Simulation summary

CsSrH2F (P4/mmm), +3% biaxial strain in (001), no Poisson relaxation; CHGNet 0.3.0 (machine-learned potential); energy relative to the unstrained cell: 5.935 meV/atom; mean in-plane stress, positive in tension: 1.417 GPa
L1₂-ordered Pt3Ag, uniaxially strained by -1.6% along [001]; WC; mean Fermi velocity: 4.208 10⁵ m/s
ScPdCuSn (F-43m); PBEsol; volume: 16.5 Å³/atom
FrNa2AsTe4 (I-42m); r²SCAN (remark: without LO-TO splitting); highest zone-center phonon: 230 cm-1
LiTl4F5 (I4/m); r2SCANh+SOC; calculated band gap: 3.27 eV
NiCuSn4 (P4/mmm), under +1.2% shear between [110] and [001]; SevenNet-0 (machine-learned potential); lowest optical phonon at the zone centre (negative if imaginary): 35.04 cm⁻¹
Pb3SnS4 (Amm2); r2SCAN+rVV10; lowest optical phonon at the zone centre (negative if imaginary): -50.44 cm⁻¹
TiTa2Cr (P4/mmm); SevenNet-l3i5 (machine-learned potential); volume: 16.4 Å³/atom
Sn2Ge2RuP4 (P1); PET-MAD-S 1.6 (machine-learned potential); volume: 20.1 Å³/atom
Cs2Sr2PAs (P4mm); r²SCAN; volume: 40.4 Å³/atom
CaGaAlS4 (P4/nbm); PET-OMAD-S (machine-learned potential); elastic constant C44: 23.16 GPa; Poisson's ratio (Hill average): 0.240; longitudinal speed of sound in a polycrystal: 4.987 km/s; transverse speed of sound in a polycrystal: 2.917 km/s; elastic Debye temperature: 347.8 K
Sr2CaMgO4 (Cmmm); rigid-ion Morse (force field); bulk modulus: 80 GPa
Cd3In2GaP3Se3 (Cm), at 3 GPa; r²SCAN; volume: 24.9 Å³/atom
ZnSnP2 (P-4m2), -0.8% biaxial strain in the (001) plane; rVV10; calculated smallest direct gap: 0.560 eV [measured: unstrained ZnSnP2 (chalcopyrite, I-42d): band gap = 1.6 eV (direct, approximate value)]
WAu4 (R-3m); r²SCAN (remark: without LO-TO splitting); highest zone-center phonon: 165 cm-1
Ge2Si (Imma); LAK (remark: doubtful: it includes the strain energy of another functional's geometry); formation energy: 0.03 eV/atom